Simulation summary

r2SCAN meta-GGA run on rubidium barium sulfide (Rb2BaS2) (space group P-3m1, #164) finished: total magnetic moment per atom = 0.00 μB per atom
r²SCAN+rVV10 run on GaAgGeS4 (space group I-4, #82) finished: total magnetic moment per atom = 0.00 μB per atom